DFT results

* orthorhombic Ba1 Cl7 Na5 in #63: r2SCAN+rVV10 barium 5p occupation number per atom 6.0, Ba 5p-band center vs. VBM (occupied states) -10.31 eV, chlorine 3p occupation number per atom 5.8, Cl 3p-band center vs. VBM (occupied states) -0.90 eV
* orthorhombic Ba5 Bi4 in #64: r2SCAN+rVV10 barium 5p occupation number per atom 6.0, Ba 5p-band center vs. VBM (occupied states) -13.91 eV, bismuth 6s occupation number per atom 1.8, Bi 6s-band center vs. VBM (occupied states) -10.00 eV, bismuth 6p occupation number per atom 4.7, Bi 6p-band center vs. VBM (occupied states) -1.45 eV
* triclinic K2 Np3 O12 Rh1 in #1: r2SCAN+U neptunium 5f occupation number per atom 3.6, Np 5f-band center vs. VBM (occupied states) -2.05 eV, oxygen 2p occupation number per atom 4.5, O 2p-band center vs. VBM (occupied states) -2.96 eV
* monoclinic V2H (divanadium hydride) in #12: r2SCAN vanadium 3d occupation number per atom 4.0, centroid of the occupied V 3d PDOS (EF = 0) -1.50 eV, hydrogen 1s occupation number per atom 1.2, centroid of the occupied H 1s PDOS (EF = 0) -7.18 eV
* monoclinic N6 Ta1 Y3 Zr2 in #12: r2SCAN yttrium 4d occupation number per atom 1.7, centroid of the occupied Y 4d PDOS (EF = 0) -4.00 eV, zirconium 4d occupation number per atom 2.3, centroid of the occupied Zr 4d PDOS (EF = 0) -4.26 eV, tantalum 5d occupation number per atom 3.0, centroid of the occupied Ta 5d PDOS (EF = 0) -4.43 eV
* orthorhombic La1 Ni3 Y1 in #63: r2SCAN nickel 3d occupation number per atom 8.9, centroid of the occupied Ni 3d PDOS (EF = 0) -1.98 eV
* monoclinic Cl2 F8 Na1 in #15: r2SCAN chlorine 3p occupation number per atom 3.2, Cl 3p-band center vs. VBM (occupied states) -5.61 eV, fluorine 2p occupation number per atom 5.3, F 2p-band center vs. VBM (occupied states) -2.70 eV
* monoclinic Pd1 Pt2 Sr8 in #12: r2SCAN palladium 4d occupation number per atom 9.8, centroid of the occupied Pd 4d PDOS (EF = 0) -3.02 eV, platinum 5d occupation number per atom 9.6, centroid of the occupied Pt 5d PDOS (EF = 0) -2.88 eV